At the DFT (r2SCAN) level, a (110) slab of hafnium indium boride Hf2InB2 in Cmmm (film 9.1 angstroms in thickness) shows a work function Φ of 3.66 eV.